crystal & symmetry & system & method & remark & result \\
\hline
bare, unpassivated (110) NiAl & - & surface Ni atom (bonded to 6 Al and 3 Ni, and to C of the adsorbate; level with the adsorbate-free surface's top heavy atom; one of 2 alike) beside reacted CF2 (split into CF (on Al and Ni) and F (on Al)), adsorption density 1.08 nm⁻² & r2SCAN on r2SCAN+rVV10 geometries & other products may be lower & Bader charge of Ni (ground state) -1.14 e; Bader charge of Ni (with the core hole, counting its charge) -0.54 e \\
Si$_2$Ti & Fddd, No. 70 & vacancy-assisted Ni migration, Si-site substitutional–vacancy pair, vacancy also on the Si site, a shortest and c longest axis & DFT-r2SCAN & - & Bader charge of Ni (in the lowest state) -0.55 e; magnetic moment of Ni (in the lowest state) 0.0 μB; relaxation volume (in the lowest state) -0.8 Å³; shortest Ni-Si distance (in the lowest state) 2.42 Å; shortest Ni-Ti distance (in the lowest state) 2.52 Å \\
N$_3$Ta$_4$ & I4/mmm, No. 139 & diffusion of interstitial Ni, chemically ordered alloy & DFT-r2SCAN & - & Bader charge of Ni (in the lowest state) -1.40 e; magnetic moment of Ni (in the lowest state) 0.0 μB; relaxation volume (in the lowest state) 10.6 Å³; shortest Ni-Ta distance (in the lowest state) 2.25 Å \\
bare NiSi(010), in the setting Pnma, whose b is the shortest axis & - & surface Ni atom (bonded to 4 Si, and to Cl of the adsorbate; 0.1 Å above the adsorbate-free surface's top heavy atom) beside reacted PCl3 (split into Cl2P (on Ni and Si) and Cl (on Si)), coverage 0.89 per nm² & r2SCAN on r2SCAN+rVV10 geometries & the thin slab distorts; the surface is metastable, as it has a lower form; other products may be lower & Bader charge of Ni (ground state) -0.37 e; Bader charge of Ni (with the core hole, counting its charge) 0.02 e \\
Mo & Im-3m, No. 229 & nickel on a molybdenum site at a coherent twin boundary (CTB) on (112) & DFT-r2SCAN & - & Bader charge of Ni (on the site nearest the fault plane) -0.48 e; distance from Ni to its nearest atom (on the site nearest the fault plane) 2.718 Å; Bader charge of Ni (far from the fault) -0.45 e; distance from Ni to its nearest atom (far from the fault) 2.728 Å; relaxation volume (far from the fault) -4.1 Å³ \\
interstitial Ni impurity in hydrogenated silicon carbonitride dielectric (amorphous SiCN:H, [H] = 39 at.%) & - & q = +1, ensemble mean over amorphous models, lowest-energy site in each & DFT-r2SCAN & the glass is a bond-switching model & Bader charge of Ni 0.55 e; net spin moment 1 μB \\
isolated Ni atom on suspended defect-free single-layer h-BN, strained 6% biaxially in tension & - & at the relaxed adatom position & r2SCAN+rVV10 & - & Bader charge of Ni 0.21 e; Hirshfeld moment of Ni 0.00 μB; net spin moment 0 μB; shortest Ni-N distance 1.81 Å; shortest Ni-B distance 2.27 Å \\
single Ni atom on free-standing monolayer 1H-MoSe$_2$ with a V_MoSe3 vacancy complex (one Mo and three neighbouring Se, cut from the upper face) & - & relaxed adsorption configuration, approached from below & r2SCAN+rVV10 & - & Bader charge of Ni 0.16 e; Hirshfeld moment of Ni 0.27 μB; net spin moment 2 μB; shortest Ni-Se distance 2.25 Å; shortest Ni-Mo distance 2.76 Å \\
one Ni atom on free-standing graphene with a six-atom hole (one ring) whose 6 rim atoms are replaced by O & - & where it lands & r2SCAN+rVV10 & - & Bader charge of Ni 0.29 e; Hirshfeld moment of Ni 0.00 μB; net spin moment 0 μB; shortest Ni-C distance 1.87 Å \\
one Ni atom on free-standing monolayer 1H-WSe2 with O in place of one Se of the upper face & - & where it lands from above & r2SCAN+rVV10 & - & Bader charge of Ni 0.34 e; Hirshfeld moment of Ni 0.00 μB; net spin moment 0 μB; shortest Ni-O distance 2.02 Å; shortest Ni-Se distance 2.23 Å; shortest Ni-W distance 2.40 Å \\
B$_2$Ti & P6/mmm, No. 191 & Ni interstitial (Ni$_\text{i}$) & DFT-r2SCAN & - & Bader charge of Ni -0.42 e; magnetic moment of Ni 0.0 μB; relaxation volume 15.8 Å³; shortest Ni-B distance 1.89 Å; shortest Ni-Ti distance 2.01 Å \\
WN & Pm-3m & Ni migration by the interstitial mechanism & DFT-r2SCAN & - & Bader charge of Ni (at the transition state) -0.02 e; magnetic moment of Ni (at the transition state) 0.0 μB; relaxation volume (at the transition state) 14.1 Å³; shortest Ni-N distance (at the transition state) 2.05 Å; shortest Ni-W distance (at the transition state) 2.13 Å \\
W2C & P-31m & Ni migration by the vacancy mechanism, on W's site, paired with a vacancy of W & DFT-r2SCAN & - & Bader charge of Ni (at the transition state) 0.17 e; magnetic moment of Ni (at the transition state) 0.0 μB; relaxation volume (at the transition state) -6.8 Å³; shortest Ni-C distance (at the transition state) 1.92 Å; shortest Ni-W distance (at the transition state) 2.47 Å \\
Si$_2$W & I4/mmm, No. 139 & Ni replacing W at a stacking fault with (110) fault plane, fault vector 1/4[1-11] & DFT-r2SCAN & - & Bader charge of Ni (on the site nearest the fault plane) -0.23 e; distance from Ni to its nearest atom (on the site nearest the fault plane) 2.338 Å; Bader charge of Ni (far from the fault) -0.11 e; distance from Ni to its nearest atom (far from the fault) 2.573 Å; relaxation volume (far from the fault) -2.2 Å³ \\
one Ni atom on free-standing single-layer 1H-MoS$_2$ with a lone substitutional Nb on one Mo position & - & at the relaxed adatom position & r2SCAN+rVV10 & - & Bader charge of Ni 0.58 e; Hirshfeld moment of Ni 0.84 μB; net spin moment 1 μB; shortest Ni-S distance 2.17 Å; shortest Ni-Nb distance 2.64 Å \\
Mo$_2$N & I4$_1$/amd, No. 141 & Ni interstitial (Ni$_\text{i}$) & DFT-r2SCAN & - & Bader charge of Ni -0.70 e; magnetic moment of Ni 0.0 μB; relaxation volume 12.8 Å³; shortest Ni-Mo distance 2.24 Å; shortest Ni-N distance 2.85 Å \\
one Ni atom on free-standing monolayer 1H-NbS2 with one S vacancy in the upper face & - & where it lands from above & rev-vdW-DF2 & - & Bader charge of Ni 0.02 e; Hirshfeld moment of Ni 0.00 μB; net spin moment 0 μB; shortest Ni-S distance 2.20 Å; shortest Ni-Nb distance 2.57 Å \\
an extra Ni atom in amorphous Si3N4 & - & charge +1, mean over cells & DFT-r2SCAN & a learned potential made the glass & Bader charge of Ni (at the transition state of migration) 0.49 e; net spin moment (at the transition state of migration) 1 μB; distance from Ni to its nearest atom (at the transition state of migration) 1.86 Å; strain energy of the glass (at the transition state of migration) 1.66 eV \\
one Ni atom on free-standing monolayer 1H-MoTe2 with one Te vacancy in the upper face & - & where it lands from above & r2SCAN+rVV10 & - & Bader charge of Ni -0.17 e; Hirshfeld moment of Ni 0.00 μB; net spin moment 0 μB; shortest Ni-Mo distance 2.48 Å \\
CoSi2 & Fm-3m & Ni migration by the interstitial mechanism & DFT-r2SCAN & - & Bader charge of Ni (at the transition state) -0.16 e; magnetic moment of Ni (at the transition state) 0.0 μB; relaxation volume (at the transition state) 10.0 Å³; shortest Ni-Si distance (at the transition state) 2.41 Å; shortest Ni-Co distance (at the transition state) 2.55 Å \\
nickel interstitial in hydrogenated silicon nitride glass (SiN:H), 20 at.% hydrogen & - & charge state q = +1, arithmetic mean over cells & DFT-r2SCAN & the glass is a bond-switching model & Bader charge of Ni (at the transition state of migration) 0.59 e; net spin moment (at the transition state of migration) 1 μB; distance from Ni to its nearest atom (at the transition state of migration) 1.96 Å; strain energy of the glass (at the transition state of migration) 0.77 eV \\
one Ni atom on free-standing monolayer 1T-PtS2 with two S vacancies, one in each face and as close as they can be & - & where it lands & r2SCAN+rVV10 & - & Bader charge of Ni 0.37 e; Hirshfeld moment of Ni 0.36 μB; net spin moment 0 μB; shortest Ni-Pt distance 2.39 Å \\
CTi & Fm-3m, No. 225 & C-site Ni (Ni$_\text{C}$) & DFT-r2SCAN & - & Bader charge of Ni -0.89 e; magnetic moment of Ni 0.0 μB; relaxation volume 8.7 Å³; shortest Ni-Ti distance 2.32 Å \\
Cu & Fm-3m & Ni on Cu's site at the intrinsic stacking fault on (111) & DFT-r2SCAN & - & Bader charge of Ni (on the site nearest the fault plane) -0.08 e; distance from Ni to its nearest atom (on the site nearest the fault plane) 2.517 Å; Bader charge of Ni (far from the fault) -0.08 e; distance from Ni to its nearest atom (far from the fault) 2.516 Å; relaxation volume (far from the fault) -1.3 Å³ \\